## SnSTe (R3m), on the lattice of MoSTe
PBE+D3(BJ) results
average nearest-neighbor distance ⟨d_NN⟩: 2.701 Å
average Sn-site bond length (6 nearest neighbors): 2.827 Å

## Ga3P2N (Cc, #9), uniaxially strained by +3% along [100], zero transverse strain
PBEsol results
average nearest-neighbor distance ⟨d_NN⟩: 2.114 Å
minimum first-shell coordination distance d_min of N: 1.995 Å
longest N–X distance (X = first-shell neighbor): 2.044 Å

## Al3YN4 (Pm-3m, #221), lattice fixed to that of YSc3N4
PBE results
average nearest-neighbor distance ⟨d_NN⟩: 2.313 Å
average Al-site bond length (6 nearest neighbors): 2.313 Å

## PbSi7C8 (P3m1), +1.5% uniaxial strain along [0001], other dimensions held
LDA results
average nearest-neighbor distance ⟨d_NN⟩: 1.906 Å
minimum first-shell coordination distance d_min of Si: 1.837 Å
longest Si–X distance (X = first-shell neighbor): 1.919 Å

## SbI3 (antimony triiodide) (R-3, #148), lattice fixed to that of AsI3
r2SCAN+D3(BJ) results
average nearest-neighbor distance ⟨d_NN⟩: 2.993 Å

## CdSnO2 (Pm, #6), lattice fixed to that of SnZnO2
PBE+D3(BJ) results
average nearest-neighbor distance ⟨d_NN⟩: 2.067 Å
average Cd-site bond length (3 nearest neighbors): 2.218 Å

## WZrC2 (P-6m2, #187), uniaxially strained by +2.4% along [1-100], zero transverse strain
PBEsol results
average nearest-neighbor distance ⟨d_NN⟩: 2.243 Å
minimum first-shell coordination distance d_min of Zr: 2.378 Å
longest Zr–X distance (X = first-shell neighbor): 2.380 Å

## Ta3CN2 (Imm2, #44), +3% biaxial (001) strain at constant perpendicular cell length
PBEsol results
average nearest-neighbor distance ⟨d_NN⟩: 2.112 Å
minimum first-shell coordination distance d_min of C: 2.100 Å
longest C–X distance (X = first-shell neighbor): 2.213 Å